DFT results

Compound, Space group, Case, Theory, Minimum Cl-Cu distance [Å], off-center displacement of Cl [Å]
Cu, "Fm3̄m, no. 225", "Ti-Cl pair (Ti on Cu's site and Cl on Cu's site), supercell of 108 sites, pair distance 2.35 Å, ideal sites 2.53 Å apart, 4 shared host neighbours", r²SCAN, 2.59, 0.22